Computed values

## short-circuited TiN(111)/Pca2_1-Hf0.5Zr0.5O2(001)/TiN(111) heterostructure with each electrode terminated by its Ti plane, 8 cation planes thick, ordered alloy, rock-salt TiN strained to fit the film, abrupt single-domain model, polarization counted from cubic fluorite, with 1/2 N added for each outermost cation at its top interface, polarized away from the top interface, at the interface that the polarization points away from
r²SCAN+rVV10 results
remark: not checked against measurements; the film became distorted at an interface
Zr(film)–Ti(electrode) contacts per unit interface area: 11.4 per nm²
shortest Zr(film)–Ti(electrode) distance: 2.97 Å
interatomic distance averaged over Zr(film)···Ti(electrode) contacts: 3.35 Å
Hf(film)–Ti(electrode) contacts per unit interface area: 11.4 per nm²
shortest Hf(film)–Ti(electrode) distance: 2.99 Å
interatomic distance averaged over Hf(film)···Ti(electrode) contacts: 3.38 Å

## Ti (single atom) / free-standing pristine 1L 1H-WSe2
rev-vdW-DF2 on r²SCAN+rVV10 geometries results
remark: the same calculation in r2SCAN+rVV10 missed its lab check; the highest hop lies on one face, not in the crossing
transition-state energy relative to the isolated atom, for passage through the sheet: -1.34 eV

## transition state of the gas-phase ligand exchange Cu(Me-amd) + SiH3N(CH3)2 → Cu(N(CH3)2) + SiH3N(C(CH3)(NCH3))(CH3), singlet path, step 1 of 2; Me-amd: N,N'-dimethylacetamidinate
ωB97X-D3(BJ) results
Si-N bond distance (bond that forms during the reaction): 1.99 Å
Si–N Mayer BO (bond made in the reaction): 0.59

## 4H-silicon carbide [P63mc], P_Si–N_i center, 4H polytype, charge 0, Cs symmetry, local vibrational mode: the 2nd highest of 3
r2SCAN results
remark: may lie within the host's longitudinal optical band
harmonic wavenumber shift Δν for ¹⁵N-for-¹⁴N substitution at the defect's nitrogen atom: -9.0 cm⁻¹
harmonic wavenumber shift on replacing ¹²C with ¹³C at a neighboring site 1.42 Å from the defect N atom: -15.8 cm⁻¹

## the gas-phase reaction PMe2(NHMe) → PMe2 + NHMe
a collision-limit estimate on PBE0-D3(BJ) results
remark: not checked against measurements
log10 of an upper bound on the high-pressure rate constant in s⁻¹ at 200 °C: -14.0
log10 of an upper bound on the high-pressure rate constant in s⁻¹ at 300 °C: -8.3
log10 of an upper bound on the high-pressure rate constant in s⁻¹ at 400 °C: -4.2

## amorphous GaZnO_x (Ga/Zn = 2/1), Zn atom (bonded to 4 O; 3.54 Å from the defect) at interstitial H (charge -1; as H on metal; nearest metals Zn at 1.7 Å, Zn at 1.8 Å, Zn at 1.9 Å, Ga at 3.1 Å and Ga at 3.5 Å)
HSE06 on r²SCAN geometries results
remark: such values missed their lab check; a learned potential made the glass; usually not the lowest form at this charge; includes a lasting rearrangement of the glass
⁶⁷Zn quadrupole coupling C_Q (eQV_zz/h): 9.3 MHz

## In-Ga-Zn oxide (amorphous, 1:1:4 metal atomic ratio), Ga atom (bonded to 4 O; 3.16 Å from the defect) at an O vacancy holding one H (charge +1; as H on metal; the missing O was bonded to 2 Ga and 1 Zn; nearest metals Zn at 1.9 Å, Ga at 1.9 Å, Ga at 1.9 Å, Ga at 3.2 Å and Ga at 3.4 Å)
r2SCAN results
remark: such values missed their lab check; a learned potential made the glass
⁷¹Ga C_Q: -8.0 MHz
quadrupolar asymmetry: 0.41

## V_O+NH near the interface of amorphous Al2O3 on amorphous InGaZnO4, within non-crystalline Al2O3, 0.4 Å from interface no. 2
HSE06 results
remark: one site in one model; the passivant doesn't stay bonded at the defect; includes a wider rearrangement of the stack; an unsure charge correction; this method missed its lab check
(+4/+3) charge transition level above the VBM of amorphous InGaZnO4: 1.46 eV
(+3/0) charge transition level above the VBM of amorphous InGaZnO4: 1.83 eV

## gaseous BMe(NEtMe), name: (ethylmethylamido)(methyl)boron
ωB97M-V without VV10//ωB97X-D3(BJ) results
remark: not checked against measurements
electronic contribution to the mean static polarizability: 12.0 Å^3

## Si0.5Ge0.5(001)/SiO2 heterostructure with the Si0.5Ge0.5 epitaxially strained to Si, Si atom (bonded to 4 O at 1.60 to 1.65 Å; 4.8 Å from the defect's centre; 3.0 Å into the amorphous SiO2 from the interface) at interstitial H (charge +1; 4.8 Å into the amorphous SiO2 from the interface) in a stack
HSE06 ΔSCF results
remark: atoms' shifts narrowly missed their lab check; one small model of the interface; the alloy is an ordered stand-in; the frozen core made Si's shifts 12% too large in test molecules; includes this model's interface dipole
Si 2p binding energy shift referenced to the average in the interior of defect-free Si0.5Ge0.5: 4.55 eV

## Al-terminated θ-CuAl2(110) under a thin melt-quenched Ru layer, layer of 30 atoms per nm², mean of 2 samples, cut with its top layer 1.35 Å above the next (Al) layer, termination variant 1, 163 Å² surface cell
r2SCAN results
remark: not checked against measurements; a learned potential made the layer; so thin a layer can crystallize, which makes the result depend on the cell
k∥-conserving fraction of electron reflection: 0.28
share of reflected electrons that change band: 0.49

## gas-phase dissociative ionization e⁻ + SiI(OMe)3 → Si(OMe)3⁺ + I + 2 e⁻
B2GP-PLYP-D3(BJ)//ωB97X-D3(BJ) results
remark: not checked against measurements
thermochemical onset at 0 K: 9.58 eV

## SiH3SiH2/IrSi(011), Si-terminated, axes b < a < c
RPBE//rev-vdW-DF2 results
remark: the same calculation in rev-vdW-DF2 missed its lab check; an adsorbate has partly split
E_f (vs. SiH4(g), H2(g)): -1.16 eV

## gaseous ScMe2⁺, singlet, cation of: dimethylscandium
ωB97X-D3(BJ) results
net Hirshfeld charge on the Sc atom: 1.17 e
Hirshfeld group charge of each methyl ligand: -0.09 e

## (112) surface of tetragonal (P42/nmc) Hf0.5Zr0.5O2, indexed on the primitive cell, with water at a chemical potential of -1.0 eV from a free molecule's energy at 0 K, lowest termination found
r²SCAN+rVV10 results
remark: this method missed its lab check
surface energy: 1.07 J/m²

## cubic Al1 Pt1 [P213], Pt_Al–V_Al defect complex
PBEsol results
remark: not checked against measurements
binding energy E_b (positive if bound) for Al vacancy and Pt on Al's site: 0.29 eV

## SiO2 (amorphous, surface OH: 4.1 nm⁻²), band of the O-H stretch of hydrogen-bonded OH bonded to Si (the highest in wavenumber of 3 such; one mode per cell) at the reacting site before the step O-H* + HfCl4 → O-HfCl3* + HCl, in-plane cell area of 1.5 nm²
r²SCAN+rVV10 results
remark: such values missed their lab check in r2SCAN+rVV10; one small patch, and a learned potential made the glass; rough for a hydrogen-bonded group
anharmonic frequency (Morse estimate): 3471 cm⁻¹

## peroxide center from intrinsic hole trapping (q = +2) in amorphous indium-gallium-zinc oxide with a metal atom ratio of 10:1:1, mean value for sites at the upper valence band edge, Fermi level at E_c, measured from the defect-free film
HISS results
remark: a learned potential made the glass; not checked against measurements, and a related check on crystals missed
defect formation energy, q = +2: 3.18 eV

## single N2 molecule in an interstitial position in amorphous InGaZnO4 cooled from the melt at 3 K/ps, averaged over sites adjacent to voids, E_F at the CBM, relative to N2 gas
HSE06 (relaxed in HSE06) results
remark: a learned potential made the glass; not checked against measurements; without dispersion
defect formation energy, q = 0: 1.38 eV

## an adlayer of Cp on Al-terminated Al3Ta(110), 1.86 nm² cell
rev-vdW-DF2 results
remark: not checked against measurements
average formation energy per adsorbate at a coverage of 3.8 nm⁻², relative to gas-phase CH4 and H2: 5.28 eV
average formation energy per adsorbate at a coverage of 4.3 nm⁻², relative to gas-phase CH4 and H2: 5.42 eV
average formation energy per adsorbate at a coverage of 4.8 nm⁻², relative to gas-phase CH4 and H2: 5.76 eV
average formation energy per adsorbate at a coverage of 5.4 nm⁻², relative to gas-phase CH4 and H2: 6.03 eV

## monoclinic ZrO2, space group P21/c, doped with dysprosium (18.8% of cation sites) and containing 4.69% compensating oxygen vacancies, zero pressure, one Zr26Dy6O61 SQS
HSE06 on r²SCAN+rVV10 geometries results
remark: not checked against measurements; the polar phase is strongly distorted; a more distorted form of the stress-free polar phase is lower
energy above the polar orthorhombic phase (Pca2_1): -35.7 meV per formula unit

## bond scission in CH3NC* to give CH3N* and a carbon adatom on the Al-terminated (110) facet of γ-TiAl
r²SCAN+rVV10//rev-vdW-DF2 results
remark: not checked against measurements; the slab's lower magnetic state isn't used
energy change of the surface reaction, each species adsorbed on its own: -0.83 eV

## [Cd(HPO4)(H2O)5] species in an aqueous medium, distorted octahedral, singlet, ligand bound by 1 phosphoryl O, protonated at phosphoryl O; ligand, in any protonation state: phosphate
ωB97M-V/SMD//B3LYP-D4 with no outer waters results
HOMO energy: -9.673 eV
orbital energy of the possibly diffuse LUMO: 0.367 eV
continuum-model energy of solvation: -301.4 kJ/mol
magnitude of the dipole moment: 21.76 D

## cubic In2O3 (Ia-3) doped with 1.9×10²¹ cm⁻³ Ge (6.25% of the In sites), charge-neutral periodic doping, site bonded to 6 oxygen atoms, cell fixed to the undoped r2SCAN lattice, dopant site symmetry -3, no spin-orbit interaction
TASK on r²SCAN geometries results
remark: the same calculation in HSE06 missed its lab check; another form is close in energy, and other methods may prefer it
calculated energy gap change of the dopant-free host with an equal number of excess electrons in a homogeneous neutralizing background: -0.098 eV
increase in the optical gap ΔE_g,opt (undoped host, equal electron density in jellium): 1.543 eV
optical effective mass m*_opt of the dopant-free host with as many extra electrons and a uniform neutralizing background: 0.458 m0
unscreened plasma energy ħω_p of the undoped host at the same electron density in jellium: 2.40 eV

## wurtzite gallium nitride [P63mc], Co_i, total magnetic moment 3 μB for q = +2 and 2 μB for q = +1
r2SCAN results
remark: such values missed their lab check
emission FWHM at 0 K for electron capture in charge state +2: 0.39 eV

## slab model of the monoclinic HfO2 (111) surface (P21/c, free-standing, 6 cation layers), pristine surface
one-shot HSE06 on r²SCAN+rVV10 orbitals and geometries results
remark: not checked against measurements
γ_surf (mean of both faces): 1.4 J/m^2
relative energy ΔE referenced to monoclinic P21/c bulk: 341.9 meV per cation

## single Zn atom on S-deficient freestanding monolayer 1H-MoS2, one S atom removed from the top surface
HSE06+rVV10 on r²SCAN+rVV10 geometries results
remark: not checked against measurements; assumes that the spin changes freely
crossing barrier from the upper face to the lower face, with the landed adatom as initial state: 5.06 eV
out-of-plane diffusion barrier across the sheet from the bottom side, from the landing site: 3.91 eV

## Zr-substituted perovskite SrTiO3 (1 Zr on Ti sites per 4 formula units), biaxially strained (001) film, ε = +2%, space group P1
r²SCAN+rVV10 results
remark: not checked against measurements; for one orientation of the dopants
effective coordination number of Zr: 5.9
largest deviation of Zr from its ideal lattice site: 0.08 Å
mean Ti–X distance (X = bonded atom): 1.942 Å
shortest Ti bond length: 1.861 Å
effective coordination number of Ti: 5.3
largest deviation of Ti from its ideal lattice site: 0.21 Å

## diamond cubic silicon, Mo_i diffusion, path: the lowest for long-range travel, charge 0
HSE06 results
remark: a change of spin could lower the barrier; the same calculation in r2SCAN missed its lab check
activation volume for migration (positive when the barrier increases with pressure): 15.0 Å^3
rate of change of the diffusion barrier with equibiaxial tensile strain in the (001) plane, lowest value over orientations: -128 meV/%
strain derivative of the migration barrier for biaxial strain in the (001) plane (tensile positive), maximum over orientations: -90 meV/%
lowest (signed) strain coefficient of the migration energy among orientations, under uniaxial tension along [110]: -71 meV/%
highest change in migration barrier per unit tensile strain over all orientations, uniaxial stress along [110]: -15 meV/%

## amorphous Si3N4 with 4.3 NH2 and 4.3 NH per 100 Å² of surface, reaction [C4H7O2]* + MoO2Cl2 → Cl* + [C4H7O2]MoO2Cl at a full inhibitor layer of butanoic acid (bound by nPrCOOH + NH2* → C4H7O2* + NH3; 4.3 per nm²), less one molecule per cell,, A = 1.16 nm² per cell
HSE06-D3(BJ)//r²SCAN+rVV10 results
remark: not checked against measurements; an unconfirmed saddle; its edge-sharing tetrahedra may be unusually reactive; one patch of a glass that a learned potential made; the slab has a lower form
apparent activation energy relative to the separated reactants: 0.74 eV
surface reaction barrier starting from the adsorbed state: 1.62 eV

## amorphous organosilicate dielectric (SiCOH) averaging 0.67 methyl groups per silicon atom (simulated as Si27C18O45H54), reaction Si-CH3 + H2S → Si-SH + CH4 of one molecule with one Si-CH3 bond, at one 1.84 Å bond picked for a low product, with the attacked Si bonded to 3 O and 1 C, and the leaving C to 3 H and 1 Si at angles of 110°, 111° and 111° to the bond, in the product
r²SCAN+rVV10 results
remark: the glass is a bond-switching model
distance from the molecule-derived S to the attacked Si site: 2.12 Å

## Ni(CH2CHCH2)Cp adsorbed on Si-terminated NiSi2(111)
RPBE//rev-vdW-DF2 results
remark: the same calculation in rev-vdW-DF2 missed its lab check
formation energy (against Ni(CH2CHCH2)Cp(g)): -0.45 eV
formation energy relative to Ni(s), CH4(g) and H2(g): 10.18 eV